With Boltzmann equation in the hybrid HSE06, with O's mass set to 45, we obtain for wurtzite CdO (temperature: 300, mass of: O, mass: 45.0) an orientationally averaged κ_ph at room temperature from the BTE with HSE06 force constants and an artificial mass for one element of 14.98 W m⁻¹ K⁻¹, a phonon thermal conductivity κ_ph in the best heat-conducting direction at room temperature from HSE06 Boltzmann transport, with the mass of one atomic species altered of 16.52 W m⁻¹ K⁻¹, a lattice thermal conductivity along the least conductive direction at room temperature (BTE, HSE06, atomic mass of one element changed) of 14.21 W m⁻¹ K⁻¹, a ratio of maximum to minimum directional lattice thermal conductivity at room temperature from the Boltzmann transport equation with HSE06 and a modified atomic mass for one element of 1.16, a mean lattice thermal conductivity κ_l at room temperature from HSE06 Boltzmann transport, with all elements monoisotopic and one assigned a different mass of 15.25 W m⁻¹ K⁻¹ and an average phonon linewidth-to-frequency ratio at room temperature from the HSE06 Boltzmann transport equation with the mass of one element altered of 1.63 %. Calculations on Os4Sc3Pa (P4/mmm, No. 123) with r2SCAN meta-GGA yield a compression modulus of 186 GPa.